Computed values

| Formula | Space group | Case | Theory | Remark | Result | experiment |
|---|---|---|---|---|---|---|
| MoVSe4 | P-6m2 | - | HSE06+D3(BJ) | - | min. optical phonon freq. at Γ (imag. as negative) 35.01 cm⁻¹ | - |
| triclinic Al2BaCd3Si2SrZn | P1, no. 1 | - | HSE06 | - | average volume per atom 23.3 Å³/atom | - |
| rhombohedral In2O6Zn3 | R3m, no. 160 | -1.5% (0001) biaxial strain | PET-OMAD-S (machine-learned potential) | - | E(ε) − E(0) 5.385 meV per atom; direction-averaged in-plane stress σip (positive for tension) -4.675 GPa | - |
| trigonal AgAuCl6 | P312, no. 149 | shear strain of +2.25% between the [0001] and [1-100] directions | HSE06 | - | computed minimum vertical band gap 0.928 eV | - |
| tetragonal AuTa4 | I4/m, no. 87 | - | r2SCAN+SOC | - | electronic DOS in a window of about ±0.2 eV centered on the Fermi energy 0.849 states/eV per atom | - |
| trigonal BeS | P-3m1, no. 164 | - | LDA | - | computed E_gap 3.45 eV | BeS (F-43m): band gap 5.5 eV |
| tetragonal Fe2GeSiY | I4mm, no. 107 | - | HSE12s | doubtful: the cell isn't fully relaxed | total magnetic moment per atom 1.20 μB/atom | - |
| orthorhombic AgAlCuPt | Pmmm, no. 47 | - | OFR2 | - | electronic DOS in a window of about ±0.2 eV centered on the Fermi energy 0.367 states/eV per atom; Fermi-surface average of vF 7.086 10⁵ m/s | - |
| monoclinic As3In5P2 | C2, no. 5 | - | GFN1-xTB (tight binding) | - | bulk modulus K 58 GPa | - |
| orthorhombic MgSe2Te2Zn3 | Amm2, no. 38 | - | HSE06 | - | computed E_gap 2.03 eV | - |
| tetragonal CGa2Mn2Y | P4/mmm, no. 123 | - | HSE06 | - | polycrystalline shear wave velocity 3.369 km/s; Debye temperature (elastic) 445.6 K | - |
| ilmenite-type O3TiZn | R-3, no. 148 | +2.4% (0001) biaxial strain | HISS | - | computed E_gap 5.44 eV | unstrained O3TiZn (R-3): band gap 3.1 eV |